Crystal, Symmetry, System, Theory, Remark, Result
non-crystalline Si3N4 with 4.3 surface NH2 and 4.3 surface NH per square nanometer, -, "reaction [C5H9O2]* + HfCl4 → Cl* + [C5H9O2]HfCl3 at a full inhibitor layer of pivalic acid (bound by tBuCOOH + NH2* → C5H9O2* + NH3; 3.4 per nm²), less one molecule per cell,, 1.16 nm² of surface per supercell", r²SCAN+rVV10, not checked against measurements; an unconfirmed saddle; its edge-sharing tetrahedra may be unusually reactive; one patch of a glass that a learned potential made; the slab has a lower form, transition-state energy (relative to the separated reactants) 0.55 eV; activation barrier (from the adsorbed state) 1.94 eV
reaction Mo((CH3)3CN)2N* → Mo((CH3)3CN)N* + (CH3)3CN* on Mo/N-terminated β-Mo2N(001), -, -, rev-vdW-DF2, this method puts whole depositions too far uphill; the program warned about an electronic state, reaction energy (each species adsorbed separately) 0.18 eV
AlN (aluminum nitride), P63mc, "wurtzite-type, stretched along [2-1-13] with transverse and shear stresses relaxed to zero", PBEsol, -, true tensile stress (at 15% tensile strain) 34.9 GPa; true tensile stress (at 17.5% tensile strain) 38.4 GPa; true tensile stress (at 20% tensile strain) 41.0 GPa; true tensile stress (at 22.5% tensile strain) 41.8 GPa; true tensile stress (at 23.1% tensile strain) 41.7 GPa; true tensile stress (at 23.8% tensile strain) 39.9 GPa
"F-covered Ge(100) at 1.6 F atoms/nm², starting from the clean p(2×2) buckled-dimer surface", -, "reaction F(g) → F(surface), periodic surface cell, 1.28 nm² in area", r²SCAN+rVV10, this method missed its lab check on metals, mean reaction energy (from zero up to this coverage) -4.67 eV
regular Si–Si pair bond in the near-interface region of Si4O5N2 on Si(001), -, "1.0 Å into the Si from interface 1, total charge 0, reaction: Si-Si + H2 → Si-H + H-Si", RPBE + transition-state theory with a kT/h prefactor, one path at one site in one model; not checked against measurements, log10 of the zero-point-corrected forward rate per second (at 125 °C) -15.2; log10 of the zero-point-corrected forward rate per second (at 400 °C) -3.5; log10 of the zero-point-corrected reverse rate per second (at 125 °C) -5.5; log10 of the zero-point-corrected reverse rate per second (at 400 °C) 2.3
Au, Fm-3m, H migration by the interstitial mechanism, PBEsol on rescaled r²SCAN geometries, the same calculation in r2SCAN missed its lab check on activation energies, migration barrier for diffusion in three dimensions (without zero-point energy) 0.11 eV; migration barrier for diffusion in three dimensions (with zero-point energy from r2SCAN) 0.10 eV
the gas-phase dissociative ionization e⁻ + MoMeCl2 → MoMeCl⁺ + Cl + 2 e⁻, -, -, PBE0-D3(BJ)//ωB97X-D3(BJ), not checked against measurements, thermochemical threshold energy at 0 K 12.08 eV
"HBr adsorption on OH- and H-covered Si(100)-2×1, one OH and one H per dimer, all OH on the same side of the row", -, "coverage 0.85 per nm², reacted: split into Br (unbound) and H (on O), 1 Br-H bond opened", r²SCAN+rVV10, not checked against measurements; other products may be lower, reactive adsorption energy from the gas (negative if exothermic) -0.53 eV
the reaction IrF6* → IrF5* + F* on Ir(111) precovered with 9.7 F per nm², -, 1.03 nm² cell, harmonic transition-state theory on r²SCAN+rVV10//rev-vdW-DF2, "the same calculation in rev-vdW-DF2 missed its lab check on clean surfaces' barriers; may be too fast, as any rise to the separated fragments isn't counted", "log10 of the forward rate constant in s⁻¹ (200 °C) 6.4; log10 of the forward rate constant in s⁻¹ (300 °C) 7.6; log10 of the forward rate constant in s⁻¹ (400 °C) 8.3; log10 of the reaction probability per collision from the gas (300 °C, if the layer doesn't block it) 0.0"
wurtzite AlN with Ga on 8.33% of the cation sites and Lu on 8.33% of the cation sites, -, "stress-free, one quasi-random Al40Ga4Lu4N48 cell, single domain", HSE06, the same calculation in r2SCAN+rVV10 missed its lab check, "piezoelectric constant d33 6.6 pm/V; piezoelectric constant d31 -2.7 pm/V; piezoelectric constant d15 -3.1 pm/V; piezoelectric constant d33,f of a clamped film (along c) 4.69 pm/V"
CHCHCHCHCHCH2CHC* → CHCHCHCHCHCHCHC* + H* on the Al-terminated θ-CuAl2(001) surface, -, -, optB88-vdW//rev-vdW-DF2, not checked against measurements, reaction energy (each species adsorbed separately) 0.12 eV
gas-phase reaction MnI(CO)5 → MnI(CO)4 + CO, -, -, PBE0-D3(BJ), -, Mn-C distance to the leaving ligand in the reactant 1.853 Å; total Wiberg-Mayer bond order to the leaving ligand 0.71; relaxed force constant of the bond that breaks 234 N/m; Bader charge on the leaving ligand in the reactant -0.11 e; electronic dissociation energy to unrelaxed fragments 170 kJ/mol
gas-phase reaction TaCl4Br → TaCl4 + Br, -, -, ωB97M-V//PBE0-D3(BJ), -, bond dissociation enthalpy at 298 K 262.2 kJ/mol; Gibbs energy of reaction at 298 K and 1 bar 221 kJ/mol; Gibbs energy of reaction at 500 K and 1 bar 192 kJ/mol; Gibbs energy of reaction at 700 K and 1 bar 165 kJ/mol
clean Mo(110), -, "bis(ethylcyclopentadienyl)ruthenium adsorbed on a full inhibitor layer of 3-hexyne (bound by hexyne → C6H9* + ½ H2; 3.3 per nm²), less one molecule per cell,, 1.54 nm² periodic slab, gas held at 10 Pa", transition-state theory on r²SCAN+rVV10, not checked against measurements; with estimated vibrations, "log10 of the equilibrium fractional coverage by the intact molecule, ignoring reactions (250 °C) -8.2"
clean monoclinic HfO2(-111) surface, -, "Si atom (in SiH3; bonded to 3 H, and to O of the surface) of reacted trisilylamine (split into SiH3 (on O) and H6NSi2 (on Hf)), adsorption density 0.76 nm⁻²", r²SCAN ΔSCF on r²SCAN+rVV10 geometries, not checked against measurements; other products may be lower, core-level Si 2p3/2 binding-energy shift (relative to Si bonded to 3 H and N in gaseous SiH3(NSi2H6)) -0.50 eV; initial-state part of the Si 2p3/2 shift (relative to Si bonded to 3 H and N in gaseous SiH3(NSi2H6)) 0.54 eV; final-state (screening) part of the Si 2p3/2 shift (relative to Si bonded to 3 H and N in gaseous SiH3(NSi2H6)) -1.04 eV
gas-phase reaction PMe2(iPr) → PMe2 + iPr, -, -, a collision-limit estimate on r²SCAN-D4//PBE0-D3(BJ), not checked against measurements, log10 of an upper bound on the high-pressure rate constant in s⁻¹ (200 °C) -7.7; log10 of an upper bound on the high-pressure rate constant in s⁻¹ (300 °C) -2.9; log10 of an upper bound on the high-pressure rate constant in s⁻¹ (400 °C) 0.5
"otherwise H-covered Si(001)-2×1, with its top two layers of Ge", -, "reaction Cl* + H* → HCl(g) (recombinative desorption) with one atom from each of two neighbouring top atoms that aren't dimerised (GeH-Cl and GeH-H), slab model with a 2.36 nm² lateral cell", HSE06-D3(BJ)//r²SCAN+rVV10, not checked against measurements, reaction energy (to the separated products) 0.52 eV
gaseous SiMe(NH2)2, -, name: diamido(methyl)silicon, binary-encounter-Bethe (BEB) theory on Hartree-Fock orbitals with an ωB97M-V threshold, not checked against measurements, total electron-impact ionization cross section at 50 eV 11.0 Å²; total electron-impact ionization cross section at 70 eV 11.5 Å²; total electron-impact ionization cross section at 100 eV 11.1 Å²; total electron-impact ionization cross section at 200 eV 8.69 Å²; total electron-impact ionization cross section at 500 eV 5.05 Å²; total electron-impact ionization cross section at 1000 eV 3.05 Å²
gas-phase reaction HfMe4 + NH3 → HfMe3(NH2) + CH4, -, -, r²SCAN-D4//PBE0-D3(BJ), not checked against measurements, reaction enthalpy at 298 K -117.4 kJ/mol
a-Ta2O5 (4.7 OH/nm²), -, "reaction MoO2Br2 → MoO2Br* + Br*, 1.27 nm² periodic slab, gas held at 10 Pa", transition-state theory on r²SCAN+rVV10, "this method missed its lab check on sticking probabilities; a higher saddle may lie on the way; includes a surface proton's move; one patch of a glass that a learned potential made; other bonds change too; the product can fall back, so it assumes a further step that takes 1 s; the saddle may be that of another motion; the slab has a lower form; with estimated vibrations", "log10 of the net rate per site in s⁻¹, ignoring competing reactions (150 °C) 4.1; log10 of the net rate per site in s⁻¹, ignoring competing reactions (250 °C) 3.7; log10 of the net rate per site in s⁻¹, ignoring competing reactions (350 °C) 1.2; log10 of the net rate per site in s⁻¹, ignoring competing reactions (450 °C) -0.9"
gas-phase ion-pair formation e⁻ + SiMe3(OPh) → SiMe2(OPh)⁺ + CH3⁻ + e⁻, -, -, ωB97M-V//ωB97X-D3(BJ), not checked against measurements, thermochemical threshold energy at 0 K 9.93 eV
gas-phase DI channel e⁻ + SiCl2(AsH3) → 2e⁻ + SiCl(AsH3)⁺ + Cl, -, -, PBE0-D3(BJ)//ωB97X-D3(BJ), not checked against measurements, thermochemical threshold energy at 0 K 10.81 eV
pristine (100) surface of TiN, -, "reaction OctSH → C8H17S* + H* (by S-H scission, with the H going to the surface's N; OctSH = 1-octanethiol), 1.78 nm² periodic slab, gas held at 10 Pa", transition-state theory on rev-vdW-DF2//r²SCAN+rVV10, "this method missed its lab check on sticking probabilities; the product can fall back, so it assumes a further step that takes 1 s", "log10 of the net rate per site in s⁻¹, ignoring competing reactions (150 °C) -1.4; log10 of the net rate per site in s⁻¹, ignoring competing reactions (250 °C) -4.1; log10 of the net rate per site in s⁻¹, ignoring competing reactions (350 °C) -6.0; log10 of the net rate per site in s⁻¹, ignoring competing reactions (450 °C) -7.4"
the reaction AlHCl2* → AlHCl* + Cl* on Al-terminated Al3Ti(110), -, -, rev-vdW-DF2, this method puts whole depositions too far uphill, reaction energy (each species adsorbed separately) 0.32 eV